DFT results

## orthorhombic ZnGeN2 [Pna21]
DFT (r2SCAN) results
calculated band-gap energy: 2.24 eV
observed: band gap 3.3 eV (orthorhombic, direct)